Calculated properties

N vacancy with 2 H atoms added near the interface between Al2O3 and GaN(0001), 0.9 Å into the GaN from its (000-1) nitrogen-face interface with Al2O3 (interface 2)
functional: r2SCAN
remark: one site in one model; this method missed its lab check
N–H bond length in charge state +3: 1.014 Å
ω_e of the N-H stretch, charge state +3: 3473 1/cm
N-H stretch wavenumber with anharmonic correction, charge +3: 3308 1/cm
harmonic ν(N-D) at q = +3: 2538 1/cm
anharmonic N–D stretching-mode wavenumber (q = +3): 2449 1/cm

a Ga dangling bond (backed by three N) with added NH2 near the interface of SiO2 on the polar faces of GaN, 0.7 Å into the GaN from interface 1, the Ga face, (0001), of GaN against SiO2
functional: r2SCAN
remark: one site in one model; the passivant also bonds to other atoms; its depth differs with its charge; this method missed its lab check
N–H bond length in charge state 0: 1.013 Å
ω_e of the N-H stretch, charge state 0: 3501 1/cm
N-H stretch wavenumber with anharmonic correction, charge 0: 3339 1/cm
harmonic ν(N-D) at q = 0: 2558 1/cm
anharmonic N–D stretching-mode wavenumber (q = 0): 2472 1/cm